Calculated properties

| crystal | system | functional | remark | result |
|---|---|---|---|---|
| an extra Zn atom in amorphous ZrO2 | charge +2, mean over cells | r2SCAN | not checked against measurements; a learned potential made the glass | activation barrier for moving 10 Å from the ground-state site 2.94 eV |
| reaction Sc(CH3NCH2)(N(CH3)2)* → Sc(N(CH3)2)* + CH3NCH2* on Al/Sc-terminated Al3Sc(111) | - | RPBE//rev-vdW-DF2 | this method puts whole depositions too far uphill | reaction energy E_rxn, non-interacting separate adsorbates 0.24 eV |
| CH₂NC(CH₃)NC(ads) → CHNC(CH₃)NC(ads) + H(ads) on the Ir(111) surface | - | optB88-vdW//rev-vdW-DF2 | the same calculation in rev-vdW-DF2 missed its lab check | forward activation barrier from the adsorbed reactant 0.58 eV |
| bare molybdenum(110) | reaction MoO2Cl2 → MoO2Cl* + Cl* at a full inhibitor layer of trimethylamine (bound by NMe3 → C3H8N* + ½ H2; 3.3 per nm²), supercell area of 1.54 nm² | optB88-vdW//r2SCAN+rVV10 | not checked against measurements | energy of the adsorbed products relative to the separated reactants -3.82 eV |
| hydroxylated α-cristobalite SiO₂(101) (single silanols, 4.9 OH/nm²) | O atom (in C5MoO5; bonded to C) of the adsorbed product of the step Mo(CO)6 → Mo(CO)5* + CO, surface coverage 0.61 nm⁻² | r2SCAN+rVV10 | the product may have lower forms | oxygen–carbon bond length 1.15 Å; height relative to the topmost heavy atom of the surface before adsorption 4.6 Å |
| aqueous-phase oxidation of Ge(SiH₃)₂(OH)-SiH₃ (a cluster representing SiGe) at the Ge-Si bond by the HO₂⁻ ion | stepwise oxidation mechanism, 3 additional explicit waters, etchant concentration 1 mol/L | ωB97M-V/SMD//B3LYP-D4 | this method missed its lab check | Gibbs free energy of the reactant complex relative to the separated reactants at 25 °C 11.1 kJ/mol; ΔG_TS1 relative to the sum of the isolated reactants (Si–O bond making, T = 25 °C) 26.6 kJ/mol; ΔG(IM1) vs. separated reactants (bond intact, 25 °C) 5.0 kJ/mol; relative free energy of TS2 at 25 °C (Ge-Si cleavage, separated reactants taken as zero) 19.4 kJ/mol; Gibbs free energy of the second intermediate (bond cleaved, nothing in its place) relative to the separated reactants at 25 °C -10.0 kJ/mol; Gibbs energy of the third transition state relative to the separated reactants (Ge-O forms and O-O breaks, 25 °C) 30.5 kJ/mol |
| the gas-phase reaction Hf2Cl8 → 2 HfCl4 | - | ωB97M-V//PBE0-D3(BJ) | not checked against measurements | 298 K dissociation enthalpy 37.5 kJ/mol |
| amorphous Si₃N₄, surface groups: 4.3 NH₂/nm² + 4.3 NH/nm² | reaction N-H* + Hf(OtBu)4 → N-Hf(OtBu)3* + tBuOH (Hf(OtBu)4 = tetrakis(tert-butoxo)hafnium) at a full inhibitor layer of acetic acid (bound by AcOH + NH2* → C2H3O2* + NH3; 4.3 per nm²), less one molecule per cell,, in-plane cell area 1.16 nm², pressure of the gas 10 Pa | transition-state theory on HSE06-D3(BJ)//r2SCAN+rVV10 | not checked against measurements; crowded by its periodic images; its edge-sharing tetrahedra may be unusually reactive; one patch of a glass that a learned potential made; the slab has a lower form; with estimated vibrations | Arrhenius parameter Ea for the rate constant from the adsorbed state at 250 °C 2.37 eV; log10 of the rate constant from the adsorbed state in s⁻¹ at 250 °C -9.8 |